Task: estimate the rev-vdW-DF2 result for MoCp2 adsorbed on Si-terminated hexagonal MoSi2(10-11) (remark: the surface itself rearranges).
Answer: q$_{Bader}$(ads) -0.86 e, adsorption-induced work function change at a coverage of one adsorbate per 1.78 nm² -0.92 eV and maximum harmonic vibrational wavenumber of the adsorbate 3152 cm⁻¹

Q: What does DD-r2SCAN give for a H–As defect pair (H$_\text{i}$–As$_\text{Ga}$) in zinc-blende GaAs (net spin 1 μB at charge 0 and 0 μB at charge -1) (remark: one charge is never the lowest (negative U); such values missed their lab check)?
A: The vertical emission energy for recombination of a conduction band electron with the defect in charge state 0 is 0.17 eV, the optical ionization energy (vertical) for electron detrapping from charge -1 is 0.38 eV, the photon energy of vertical emission on hole capture at charge -1, if radiative is 0.97 eV and the E$_{abs}$ for hole photoemission to the valence band from q = 0 (vertical) is 1.18 eV.

Task: estimate the RPBE//rev-vdW-DF2 result for the reaction MoI$_4$* + Si* -> MoI$_3$* + SiI* on silicon-terminated Mo$_3$Si(110) precovered with 17.7 Si/nm² (1.35 nm² cell) (remark: the surface itself rearranges; the search may have missed a lower arrangement of the layer; the path may rise further; only an estimate, as no saddle converged).
Answer: E$_{act}$ vs. separately adsorbed reactants 0.73 eV and activation energy of the reverse reaction from the separately adsorbed products 2.25 eV

Task: estimate the PBE0-D3(BJ)//ωB97X-D3(BJ) result for the protolytic elimination of H$_2$ from SiH$_2$IN(CH$_3$)$_2$ + HI to form SiHI$_2$N(CH$_3$)$_2$ in the gas phase (remark: the same calculation in ωB97M-V missed its lab check on activation energies).
Answer: ΔH‡(298 K) relative to separated reactants on the singlet surface 109.4 kJ/mol

Q: What does HSE06 give for a S–S defect pair (S$_\text{Ge}$–S$_\text{Ge}$) in diamond-cubic Ge (#227) (at the measured lattice, charge +2, D3d symmetry, local vibrational mode: the highest of 2, shared by the defect's S and S, 2-fold degenerate)?
A: The harmonic vibrational frequency (64-site supercell, single k-point) is 316 cm⁻¹.

Task: estimate the PBEsol on r2SCAN geometries result for Ga diffusion via vacancies in hexagonal MoC (#187) (on C's site, paired with a vacancy of C) (remark: not checked against measurements).
Answer: solute–vacancy binding energy (positive = attractive) 0.32 eV

Task: estimate the r2SCAN+rVV10 result for an orthorhombic (Pca2_1) Hf$_{0.5}$Zr$_{0.5}$O$_2$(001) ferroelectric capacitor with Mo(110) electrodes at zero bias (8 cation planes thick, ordered alloy, bcc Mo strained to fit the film, abrupt single-domain model, polarization counted from cubic fluorite, with 1/2 N added for each outermost cation at its top interface, polarized away from the top interface) (remark: not checked against measurements).
Answer: internal electric field along the film normal (positive along the polarization) 0.9 MV/cm

Q: What does r2SCAN+rVV10 give for the surface obtained by adsorbing 0.8 HBr per nm² on the bare (001) face of anatase TiO$_2$ (1.28 nm² cell) (remark: a rebuilt layer, which a real surface needn't reach; the starting surface has a lower form)?
A: The energy of the highest occupied electronic state in the slab's upper half, with the vacuum level at zero is -7.54 eV and the vacuum-referenced CBM projected on the upper half of the slab is -4.99 eV.

Task: estimate the PBEsol on HSE06 geometries result for a vacancy–Si defect pair (v$_\text{Hf}$–Si$_\text{Hf}$) in tetragonal HfSiO$_4$ (#141) (charge 0, spin 1, about C1 symmetry, nucleus: Hf with 8 O at 1.98 to 2.38 Å, 3.98 Å from the atom with the most spin).
Answer: Voronoi atomic spin population ρ -0.009 electrons

Q: What does LAK on r2SCAN geometries give for an O atom (bonded to 3 Ga; 3.66 Å from the defect) at an O vacancy holding two H (charge +2; as one H on metal and a hydroxyl; the missing O was bonded to 3 Ga; nearest metals Ga at 1.7 Å, Ga at 2.1 Å, Ga at 2.9 Å, Ga at 3.3 Å and Ga at 3.4 Å) in amorphous Ga$_2$O$_3$ (remark: such values missed their lab check; a learned potential made the glass)?
A: The ¹⁷O quadrupole coupling C_Q (eQV_zz/h) is 6.72 MHz.

Task: estimate the PBEsol on rescaled r2SCAN geometries result for Cl at an interstitial site (Cl$_\text{i}$) in hexagonal WC (#187) (Cl takes a site of C and pushes that atom out, under 1 bar of Cl2, if no compound forms) (remark: not checked against measurements; the small cell strains the interstitial, raising its energy).
Answer: common logarithm of the equilibrium Cl-to-host atom ratio in solid solution at 100 °C -115.7, common logarithm of the equilibrium Cl-to-host atom ratio in solid solution at 400 °C -66.2 and common logarithm of the equilibrium Cl-to-host atom ratio in solid solution at 800 °C -43.2

Q: What does RPBE give for Mn_1 on Pt(100) (remark: the same calculation in r2SCAN+rVV10 missed its lab check on metal adatoms)?
A: The adatom adsorption energy, E$_{ads}$ = E(slab+atom) − E(slab) − E(atom) is -4.199 eV.

Task: estimate the LAK with a full core hole on r2SCAN geometries result for a hydroxyl's O at interstitial H (charge +1) in amorphous GaZnO_x (Ga/Zn = 1/2) (remark: such values missed their lab check; a learned potential made the glass; most sites include a lasting rearrangement of the glass).
Answer: onset energy E$_{onset}$ of the O K absorption edge at 0.25 Mb (average of 27 site values, 1 eV broadening, calibrated against the measured ZnO peak) 533.73 eV, onset energy E$_{onset}$ of the O K absorption edge at 0.25 Mb (smallest of 27 site values, 1 eV broadening, calibrated against the measured ZnO peak) 533.17 eV, O K-edge onset (σ = 0.25 Mb, 1 eV broadening, calibrated to expt. ZnO peak, max. of 27 sites) 534.32 eV, 1σ width of the distribution of O K-edge absorption onset energies over 27 sites 0.31 eV, O K-edge XANES onset at 0.25 Mb (mean of the 7 sites with 1 Ga and 1 Zn nearest neighbours, broadened by 1 eV, energy scale aligned to the measured ZnO peak) 533.76 eV and O K-edge XANES onset at 0.25 Mb (mean of the 6 sites with 1 Ga and 2 Zn nearest neighbours, broadened by 1 eV, energy scale aligned to the measured ZnO peak) 533.87 eV

Task: estimate the rev-vdW-DF2 result for the reaction H2O* + O* → 2 OH* on Al/Cu-terminated η2-CuAl(001) (axes b < c < a).
Answer: O-H bond length in the transition state (breaking bond) 1.17 Å, length of the forming H-O bond in the transition state 1.31 Å, imaginary frequency of the transition state (magnitude, rigid slab) 986 cm⁻¹, net Bader charge of the adsorbate at the transition state -1.72 e and zero-point energy correction to the forward activation energy -0.10 eV

Q: What does PBEsol ΔSCF on HSE06 geometries give for an O atom (bonded to 1 Si at 1.58 Å and 1 Hf at 2.00 Å with an angle of 125°; 3.7 Å from the defect's centre; 0.7 Å into the amorphous SiO2 from the interface) at an O vacancy with added 2 F (charge 0; 0.7 Å into the orthorhombic Hf0.5Zr0.5O2 from the interface) in a stack of orthorhombic Hf0.5Zr0.5O2(100) on amorphous SiO2 (remark: atoms' shifts narrowly missed their lab check; one small model of the interface; the alloy is an ordered stand-in; includes this model's interface dipole)?
A: The O 1s core-level binding energy shift, referenced to the mean line inside orthorhombic Hf$_{0.5}$Zr$_{0.5}$O$_2$ without the defect is -0.37 eV, the initial-state part of the O 1s CLS referenced to the defect-free o-Hf$_{0.5}$Zr$_{0.5}$O$_2$ mean line is -1.21 eV and the final-state term of ΔE$_B$(O 1s) relative to the mean E$_B$ inside defect-free orthorhombic Hf$_{0.5}$Zr$_{0.5}$O$_2$ is 0.84 eV.

Q: What does r2SCAN with HSE06 band edges give for Li on In's site in InAl3P4 (P-43m) (an ordered alloy) (remark: a further charge may be stable)?
A: The upper limit of the stable charge-state range is 0.00 e and the lowest stable charge state is -2 e.

Task: estimate the DD-PBE0 on HSE06 geometries result for a La–C defect pair (La$_\text{Hf}$–C$_\text{O}$) in HfZrO$_4$ (#7) (polar orthorhombic phase, Hf and Zr in alternate (001) planes, charge 0, spin 1/2, on the O site with 2 Hf and 2 Zr at a mean 2.19 Å, about C1 symmetry, nucleus: La with 7 O at 2.29 to 2.79 Å and 1 C at 2.58 Å, part of the defect, 2.58 Å from the atom with the most spin) (remark: this charge is never the stable one; the isotropic part lacks core polarization).
Answer: ¹³⁹La isotropic hyperfine coupling constant -17.7 MHz and ¹³⁹La dipolar hyperfine term A$_{dip}$ (A∥ = A$_{iso}$ + 2A_dip) 7.28 MHz

Task: estimate the r2SCAN+rVV10//rev-vdW-DF2 result for the reaction Si3H8* → SiH3SiH2* + SiH3* on Ru/Si-terminated CsCl-type RuSi(110) precovered with 3.1 PF3 per nm² (0.97 nm² cell) (remark: not checked against measurements; an adsorbate has partly split; it may split as it lands).
Answer: ΔE$_{rxn}$ (species adsorbed separately) -1.04 eV

Task: estimate the HSE06 on r2SCAN geometries result for an O atom (bonded to 1 In and 2 Ga; 3.01 Å from the defect) at an O vacancy holding one H (charge +1; as H on metal; the missing O was bonded to 2 Ga; nearest metals Ga at 1.8 Å, Ga at 2.4 Å, Zn at 2.7 Å, Ga at 2.9 Å and Zn at 3.0 Å) in a-In–Ga–Zn–O with cation ratio In:Ga:Zn = 1:4:1 (remark: such values missed their lab check; a learned potential made the glass).
Answer: ¹⁷O quadrupole coupling C_Q (eQV_zz/h) 5.61 MHz

Task: estimate the harmonic transition-state theory on r2SCAN+rVV10//rev-vdW-DF2 result for the reaction Ir(CH2CHCHCH2)(Cp)* → Ir(CH2CHCCH2)(Cp)* + H* on Ir(111) precovered with 1.9 (Cp) per nm² (1.61 nm² cell) (remark: the same calculation in rev-vdW-DF2 missed its lab check on clean surfaces' barriers; the layer has a lower arrangement that the search missed; may be too fast, as any rise to the separated fragments isn't counted).
Answer: 200 °C forward rate constant, log10(k/s⁻¹) 11.8, 300 °C forward rate constant, log10(k/s⁻¹) 12.0 and 400 °C forward rate constant, log10(k/s⁻¹) 12.1

Q: What does r2SCAN give for a N–Ti defect pair (N$_\text{i}$–Ti$_\text{Hf}$) in baddeleyite-type HfO$_2$ (charge +1) (remark: such values missed their lab check)?
A: The O 1s E$_B$(defective) − E$_B$(pristine) in the initial-state picture for an atom 2.9 Å from the defect centre is 0.29 eV, the O 1s E$_B$(defective) − E$_B$(pristine) in the initial-state picture for an atom 3.1 Å from the defect centre is 0.12 eV, the O 1s E$_B$(defective) − E$_B$(pristine) in the initial-state picture for an atom 3.2 Å from the defect centre is 0.19 eV, the O 1s E$_B$(defective) − E$_B$(pristine) in the initial-state picture for an atom 3.5 Å from the defect centre is 0.29 eV, the O 1s E$_B$(defective) − E$_B$(pristine) in the initial-state picture for an atom 3.7 Å from the defect centre is 0.14 eV and the O 1s E$_B$(defective) − E$_B$(pristine) in the initial-state picture for an atom 5.4 Å from the defect centre is 0.37 eV.

Task: estimate the HSE06 on r2SCAN geometries result for an O atom (bonded to 2 Ga and 1 Zn; to 2 Ga and 2 Zn without the defect; 2.91 Å from the defect) at an O vacancy holding two H (charge +2; as one H on metal and a hydroxyl; the missing O was bonded to 2 Ga and 1 Zn; nearest metals Ga at 1.7 Å, Zn at 2.0 Å, Ga at 2.9 Å, Zn at 3.0 Å and Ga at 3.3 Å) in amorphous GaZnO_x (Ga/Zn = 1/5) (remark: such values missed their lab check; a learned potential made the glass; the sign means little, as η is near 1).
Answer: ¹⁷O quadrupole coupling C_Q (eQV_zz/h) 4.47 MHz

Q: What does r2SCAN+rVV10//rev-vdW-DF2 give for the dissociation of adsorbed Ni(PF$_3$) into adsorbed Ni and adsorbed PF$_3$ on the Al-terminated Ni$_2$Al$_3$(10$\bar{1}$1) surface (remark: this method puts whole depositions too far uphill; an adsorbate has partly split)?
A: The ΔE$_{rxn}$ (species adsorbed separately) is 0.12 eV.

Task: estimate the r2SCAN result for Sn at the Ru(0001)/N-terminated WC-type TaN(0001) coincidence interface (one solute atom per 1.01 nm², matched at 16:13 surface cells, rotated by 13.9°, TaN strained by 2.2% and 2.2%) (remark: this method missed its lab check; an idealized interface, with no sites tried inside the TaN; the fracture surfaces are metastable).
Answer: Δ(2γ_int) per solute atom in the Rice-Wang model, solute on the Ru fracture surface (negative = embrittling) -2.04 eV and segregation-induced change in ideal work of fracture per unit area, solute ending up on the Ru fracture surface -0.32 J/m^2